Calculated properties

LDA on r2SCAN+rVV10 geometries gives a vacuum-separated Hf0.5Zr0.5O2 (001) slab containing 6 cation planes and constructed from the non-centrosymmetric orthorhombic structure (space group Pca2_1) (c-axis polar, Hf and Zr planes alternating, (1×2) cell, 2 OH⁻ adsorbed at the positive polar face and 2 H⁺ at the negative polar face, 2 Nd substituted for Hf and 1 O vacancy in each 53 Å² cell, dopants in the first cation layer of the negative polar face) (remark: not checked against measurements; sensitive to the arrangement of H) a doping-induced shift of the vacuum level at the positive polar face relative to that at the negative polar face of 0.39 eV.
r2SCAN+rVV10 predicts that a vacuum-separated ZrO2 (001) slab containing 6 cation planes and constructed from the non-centrosymmetric orthorhombic structure (space group Pca2_1) (polarization along c, 1×2 cell, OH⁻-capped positive face and H⁺-capped negative face with 2 of each per cell, 1 Sn replacing Zr per 53 Å² cell, dopants at the film center) (remark: not checked against measurements; sensitive to the arrangement of H; its sign can depend on which middle layer the dopants took) has a doping-induced shift of the vacuum level at the positive polar face relative to that at the negative polar face of 0.13 eV.
r2SCAN on r2SCAN+rVV10 geometries predicts that a vacuum-separated HfO2 (111) slab containing 6 cation planes and constructed from the non-centrosymmetric orthorhombic structure (space group Pca2_1) (polar axis c, with 1 × (OH⁻ added on the positive face and H⁺ added on the negative face), doped with 1 La for Hf and 1 interstitial H per 45 Å² cell, dopants in the middle layers) (remark: not checked against measurements; sensitive to the arrangement of H; its sign can depend on which middle layer the dopants took) has a doping-induced shift of the vacuum level at the positive polar face relative to that at the negative polar face of -0.20 eV.
r2SCAN on r2SCAN+rVV10 geometries gives a freestanding Hf0.5Zr0.5O2 membrane with (001) faces and 6 cation layers, derived from the monoclinic P21/c polymorph (planes alternating Hf and Zr, 2×1 in-plane supercell, unpassivated, 1 Ba substituting Hf plus 1 O vacancy per 53 Å² surface cell, dopants mid-film) (remark: not checked against measurements; its sign can depend on which middle layer the dopants took) a doping-induced change in the vacuum-level step (face with the higher undoped vacuum level minus face with the lower) of -0.60 eV.
LDA on r2SCAN+rVV10 geometries predicts that a vacuum-separated ZrO2 (111) slab containing 6 cation planes and constructed from the non-centrosymmetric orthorhombic structure (space group Pca2_1) (polar axis along c, 1×2 supercell (92 Å²) with 2 OH⁻ adsorbed on the positive surface and 2 H⁺ on the negative, 1 Si substituting for Zr in the positive surface's outermost cation layer) (remark: not checked against measurements; includes a lasting rearrangement of the host; sensitive to the arrangement of H) has a doping-induced shift of the vacuum level at the positive polar face relative to that at the negative polar face of -0.14 eV.
LDA on r2SCAN+rVV10 geometries gives a free-standing (111) film of 6 cation layers cut from polar orthorhombic (Pca21) ZrO2 (polar axis c, with 1 × (OH⁻ added on the positive face and H⁺ added on the negative face), doped with 1 Ti for Zr per 46 Å² cell, dopants in the middle layers) (remark: not checked against measurements; sensitive to the arrangement of H; its sign can depend on which middle layer the dopants took) a doping-induced shift of the vacuum level at the positive polar face relative to that at the negative polar face of 0.00 eV.
LDA on r2SCAN+rVV10 geometries gives a vacuum-separated Hf0.5Zr0.5O2 (001) slab containing 6 cation planes and constructed from the non-centrosymmetric orthorhombic structure (space group Pca2_1) (P ∥ c, Hf/Zr layer-ordered, 1×2 supercell, passivated by 2 OH⁻ on the +P face and 2 H⁺ on the −P face, 2 Lu_Hf + 1 V_O per 53 Å², dopants in the central layers) (remark: not checked against measurements; includes a rearrangement of a face; sensitive to the arrangement of H; its sign can depend on which middle layer the dopants took) a doping-induced shift of the vacuum level at the positive polar face relative to that at the negative polar face of -1.17 eV.
LDA on r2SCAN+rVV10 geometries predicts that a free-standing (001) film of 6 cation layers cut from polar orthorhombic (Pca21) ZrO2 (polar axis c, 1×2 cell, with 2 × (OH⁻ added on the positive face and H⁺ added on the negative face), doped with 2 Dy for Zr and 1 O vacancy per 53 Å² cell, dopants in the middle layers) (remark: not checked against measurements; the doped film is only metastable; includes a rearrangement of a face; sensitive to the arrangement of H; its sign can depend on which middle layer the dopants took) has a doping-induced shift of the vacuum level at the positive polar face relative to that at the negative polar face of -1.35 eV.
r2SCAN+rVV10 predicts that a free-standing (101) slab of tetragonal (P42/nmc) ZrO2 with 6 cation layers (indexed on a 3.6 × 3.6 × 5.2 Å cell, with 2 H2O taken up on each face, doped with 2 Gd for Zr and 1 O vacancy per 45 Å² cell, dopants in the second cation layer) (remark: not checked against measurements; includes a lasting rearrangement of the host; sensitive to the arrangement of H) has a vacuum-level step change ΔΔE_vac (doped minus undoped, dopant side minus opposite side) of -0.76 eV.
r2SCAN+rVV10 gives a free-standing (0001) film of 7 cation layers cut from wurtzite (P63mc) GaN (2×2 cell, with 3 × (OH⁻ added on the positive face and H⁺ added on the negative face), doped with 1 Al for Ga per 35 Å² cell, dopants in the outermost cation layer at the polarization's positive face) (remark: not checked against measurements; sensitive to the arrangement of H) a doping-induced shift of the vacuum level at the positive polar face relative to that at the negative polar face of -0.06 eV.
PBEsol on r2SCAN+rVV10 geometries gives a free-standing (001) film of 6 cation layers cut from polar orthorhombic (Pca21) Hf0.5Zr0.5O2 (polar axis c, Hf and Zr in alternate planes, 1×2 cell, with 2 × (OH⁻ added on the positive face and H⁺ added on the negative face), doped with 1 La for Hf and 1 F for O per 53 Å² cell, dopants in the middle layers) (remark: not checked against measurements; includes a lasting rearrangement of the host; includes a rearrangement of a face; sensitive to the arrangement of H; its sign can depend on which middle layer the dopants took) a doping-induced shift of the vacuum level at the positive polar face relative to that at the negative polar face of 0.33 eV.